First-principles data

rev-vdW-DF2 gives In3 S4 in C2/m a theoretical band gap of 0.00 eV. HISS predicts that a thin (010)-oriented layer of Co1 Ge1 Pt1 (approximately 9 Å thick, indexed in the ordered unit cell, with Ir on the outermost Co sites) has a theoretical band gap of 0.00 eV. PBEsol predicts that a neutral O vacancy (next to 1 V and 1 W) in VNbW2O10 in P4mm (28-atom cell) (remark: doubtful: the moment doesn't fit the electron count, so bands are partly filled on this k-mesh) has an electronic DOS in a window of about ±0.4 eV centered on the Fermi energy of 0.300 states/eV per atom, a spin polarisation in the vicinity of the Fermi level of 8.98 %, a net μ_spin per cell of 3.438 μB and a largest atomic spin magnetic moment of 1.467 μB. HSE06 predicts that Cu2 Ga4 P2 S1 Se3 in C2 has a compression modulus of 74 GPa. r2SCAN predicts that Cu substituting for Zn (site 1 of 2) in Cd3ZnS4 in P3m1 (1 in 6) has a unit-cell edge length a of 4.063 Å, a unit-cell parameter c of 26.66 Å, a mean distance between the dopant and its 4 nearest neighbours of 2.378 Å and a relative change in mean atomic volume of -0.344 %. r2SCAN gives a (10-10)-oriented surface of Cu2 Mg3 Pd1 Y3 in P-62m (19.2 Å slab) a γ_surf of 1.24 J m-2. r2SCAN predicts that Pb10Mg2Te3Se6S3 in I4/mmm (remark: doubtful: the cell and its end members may not have kept one structure) has an excess enthalpy over a mechanical mixture of P4/mmm Pb5MgSe3S3 and P4/mmm Pb5MgTe3Se3 of 10.32 meV atom⁻¹. PBEsol gives a neutral Ni vacancy defect (VNi) (next to 8 Al) in Al5 Cu1 Ir1 Ni3 in P4mm (40-site supercell, all Δμ = 0 relative to the elemental phases) an E_form of 1.23 eV. r2SCAN gives Te-site P (PTe) in Be1 Te4 Zn3 in I-42m (substituted fraction x = 1/16) a unit-cell edge length a of 5.936 Å, a unit-cell parameter c of 11.95 Å, a mean distance between the dopant and its 4 nearest neighbours of 2.284 Å and a relative change in mean atomic volume of -2.399 %. TASK gives In-site Cd (CdIn) (site 1 of 2) in B1 In1 P2 in P3m1 (substituted fraction x = 1/8) an electronic DOS in a window of about ±0.4 eV centered on the Fermi energy of 0.098 states/eV per atom. PBEsol gives a (010)-oriented surface of Cd2 Hg2 Mg1 Te5 in Imm2 (9.2 Å slab) an ionization potential of 5.19 eV. r2SCAN predicts that the (100) surface of Zn4STe3 in I-42m (11.8 Å film) has a γ_surf of 0.71 J m-2. r2SCAN gives a (10-10)-oriented surface of Pb1 S1 Se1 Sn1 in R-3m (3.6 Å slab) an ionization potential of 4.76 eV. SevenNet-l3i5 (machine-learned potential) gives Sb-site Sn (SnSb) (site 3 of 3) in As1 Ga7 Sb6 in Imm2 (substituted fraction x = 1/12) a ΔE_sub of 0.16 eV. HSE06 gives MgHg2STeSe in P1 a Debye temperature ΘD from the average sound velocity of 175.6 K. r2SCAN gives C1 Si5 Sn2 in Cm a formation energy of 0.22 eV/atom.